Compound  Space group  Case  Theory  Remark  Result
surface reaction CH₃OH* → CH₂OH* + H* over θ-CuAl₂(101) (Al/Cu termination)  -  -  r2SCAN+rVV10//rev-vdW-DF2  the same calculation in rev-vdW-DF2 missed its lab check  activation energy from the adsorbed reactant 1.63 eV; energy of the activated complex relative to the reactant in the gas phase 0.79 eV
GeSe₂ (amorphous)  -  reaction Ge-Se + HF → Ge-F + H-Se of one molecule with one Ge-Se bond, TS structure for a 2.37 Å scissile bond chosen as representative, where the attacked germanium has 4 Se ligands and the leaving selenium binds 2 Ge at 98° to the bond  r2SCAN+rVV10  a learned potential made the glass; the highest of 2 saddles  imaginary frequency (rest of the glass fixed) 700 cm⁻¹; leaving-group distance d(Ge–Se_lg) at the attacked Ge 2.57 Å; Ge(attacked)–F(molecule) distance 1.99 Å; distance d(F–H) between the molecule's F and the H being transferred 1.43 Å; Se(leaving)–H(transferred) distance 1.58 Å
V_O near the Al₂O₃/InP(001) interface (In-terminated InP)  -  0.1 Å into the amorphous Al2O3 from interface 1, the upper cation-terminated (001) face of InP against Al2O3, at a site bonded to 1 Al + 2 In  TASK  one site in one model; one charge is only metastable; includes a wider rearrangement of the stack; a charge may be bound only by the small cell; the same calculation in HSE06 missed its lab check  (-1/-2) charge transition level above the VBM of InP 2.18 eV
Mo(110), with half a layer of O in threefold hollows (2×1)  -  N atom (bonded to 2 C and Ti; one of 2 alike) of intact adsorbed Ti(NMe2)4, coverage 0.89 per nm²  RPBE ΔSCF on r2SCAN+rVV10 geometries  not checked against measurements; at best metastable, as a reacted form is lower  N 1s BE shift vs. N bonded to 2 C and Ti in Ti(NMe2)4(g) (adsorbate-free surface WF added) -0.02 eV
HfZrO4  Pc  F on O's site next to Ta on Hf's site, polar orthorhombic phase, Hf and Zr in alternate (001) planes, charge -1, spin 1/2, on the O site with 2 Hf and 2 Zr at a mean 2.19 Å, about C1 symmetry  HSE  this charge is never the stable one  net unpaired spin on all fluorine atoms combined 0.01 electrons; net unpaired spin on all hafnium atoms combined 0.05 electrons; net unpaired spin on all oxygen atoms combined 0.26 electrons; net unpaired spin on all tantalum atoms combined 0.58 electrons; net unpaired spin on all zirconium atoms combined 0.10 electrons
one zinc atom incorporated substitutionally on the titanium sublattice 1.3 Å beneath the C49-TiSi₂(021) surface terminated by silicon  -  setting a < c < b, Zn not retained on the lattice site  rev-vdW-DF2  this method missed its lab check on pure metals; the real surface would probably be partly covered by its own adatoms  energy to replace one titanium atom with zinc using the elemental solids as reservoirs 2.38 eV
bare m-HfO₂(001) surface  -  surface O atom (bonded to Hf, and to C of the adsorbate; 0.2 Å above the adsorbate-free surface's top heavy atom) beside intact adsorbed hexafluoroacetylacetone (enol), 0.95 nm⁻² coverage  r2SCAN on r2SCAN+rVV10 geometries  the surface is metastable, as it has a lower form; at best metastable, as a reacted form is lower; a bond of the surface opens  Bader effective charge of oxygen in the ground state -1.25 e; Bader charge on core-ionised O, counting the hole's positive charge -0.73 e
one O₂ molecule on freestanding 1H-MoS₂ monolayer with a one-ring vacancy cluster of three Mo and three S atomic columns  -  -  r2SCAN+rVV10  r2SCAN+rVV10 missed its lab check on the few such cases measured; the empty sheet may be in a higher spin state; one such state, which may not be the lowest  energy of the dissociatively chemisorbed state relative to the isolated molecule and sheet -6.93 eV